Simulation summary

Q: What does PET-OMat-S (machine-learned potential) give for Y₈AsP₃Sb₄ (I4/mmm)?
A: The lowest ω_opt(Γ) (< 0 if imaginary) is 62.10 cm^-1.

Task: estimate the HSE06 result for Co₈Ru (I4/mmm).
Answer: density of states N(E) averaged over approximately EF ± 0.2 eV 0.383 states/eV per atom, degree of spin polarisation around EF -43.11 % and largest local magnetic moment (spin contribution) 2.120 μ_B

Task: estimate the PBEsol result for scandium diboride (Cmcm).
Answer: formation energy per atom -0.36 eV atom⁻¹
Experiment gives ScB2 (AlB2 type, P6/mmm) a formation enthalpy of -307 kJ/mol (solution calorimetry).

Task: estimate the PBEsol result for V₄Pd₅Pt₃ (C2) (+3% biaxial strain in the (001) plane).
Answer: atomic volume 14.4 Å³ per atom

Q: What does HSE06 give for titanium monoantimonide (P2₁3) (on the lattice of ZrSb)?
A: The K0 is 53 GPa.

Task: estimate the PBEsol result for a sheet of GeSb2Te4 (+1% uniaxial strain along a shortest lattice vector) (remark: doubtful).
Answer: VBM depth below vacuum 5.06 eV

Task: estimate the SevenNet-l3i5 (machine-learned potential) result for TaTi₂S₂Se₄ (P3m1) (remark: doubtful: it includes the strain energy of another functional's geometry).
Answer: formation energy per atom -1.03 eV atom⁻¹

Task: estimate the PET-MAD-S 1.6 (machine-learned potential) result for LiVTe2 (P63/mmc).
Answer: Hill-averaged shear modulus GH 36.35 GPa, Hill-averaged Young's modulus 87.81 GPa, single-crystal elastic constant C11 115.2 GPa, single-crystal elastic constant C12 22.57 GPa, single-crystal elastic constant C13 26.99 GPa and single-crystal elastic constant C33 74.64 GPa

Task: estimate the r²SCAN result for HfMnSb (P4/nmm).
Answer: density of states N(E) averaged over approximately EF ± 0.2 eV 0.454 states/eV per atom

Q: What does TM give for Zr₃TiHf₂Ge₄ (Amm2)?
A: The density of states N(E) averaged over approximately EF ± 0.2 eV is 0.788 states/eV per atom.

Task: estimate the rVV10 result for O1-nickel(IV) oxide (P3̄m1) (-3% uniaxial strain along [0001]) (remark: doubtful: it relaxed to a cell whose proportions differ from the given one's by over 8%).
Answer: atomic volume 9.7 Å³ per atom

Q: What does optB88-vdW give for Ga₂B₂NAs₃ (Amm2)?
A: The formation energy per atom is 0.18 eV atom⁻¹.